According to DD-r²SCAN, a vacant In site complexed with Sn replacing In in bixbyite indium oxide (In sites with 6 O ligands, mean bond length 2.18 Å, and 6 O ligands, mean bond length 2.19 Å, net spin moment 1 μB when the charge is +1 and 0 μB when it is 0) (remark: one charge is never the lowest (negative U); such values missed their lab check) has a vertical photoionization energy (electron release from charge 0) of 2.67 eV.